Simulation summary

* Sr2Cu2FeAlO7 in #46: r²SCAN+U mean Bader basin volume (Sr) 16.3 Å³, mean Bader basin volume (Cu) 9.6 Å³, mean Bader basin volume (Fe) 10.5 Å³, mean Bader basin volume (Al) 3.6 Å³, mean Bader basin volume (O) 13.6 Å³
* TlBr2 in #88: r²SCAN+rVV10 mean Bader basin volume (Tl) 26.6 Å³, mean Bader basin volume (Br) 38.3 Å³
* Cu2TiSn in #194: r2SCAN mean Bader basin volume (Cu) 14.9 Å³, mean Bader basin volume (Ti) 11.4 Å³, mean Bader basin volume (Sn) 21.2 Å³
* orthorhombic chromium(III) vanadate: r²SCAN+U mean Bader basin volume (Cr) 7.7 Å³, mean Bader basin volume (V) 7.6 Å³, mean Bader basin volume (O) 13.5 Å³